First-principles data

| Crystal | System | Functional | Remark | Quadrupole coupling C_Q of ¹⁷O [MHz] |
|---|---|---|---|---|
| amorphous InGaZnO4 of low density (4.75 g/cm³) | O atom (bonded to 1 In, 1 Ga and 1 Zn at 1.78 to 2.06 Å), defect-free, quenched sample 1 | LAK on r2SCAN geometries | such values missed their lab check; a learned potential made the glass | 4.25 |